Simulation summary

r2SCAN+rVV10 run on GeAsSe (space group Pnna), C_Se (remark: this charge state isn't settled) finished: distance from the C atom to its nearest neighbour, Ge (charge +1) = 1.94 Å, displacement of the C atom from the lattice site (charge +1) = 1.42 Å, distance from the C atom to its nearest neighbour, Ge (charge 0) = 1.95 Å, displacement of the C atom from the lattice site (charge 0) = 1.27 Å, distance from the C atom to its nearest neighbour, Ge (charge -1) = 1.96 Å, displacement of the C atom from the lattice site (charge -1) = 1.21 Å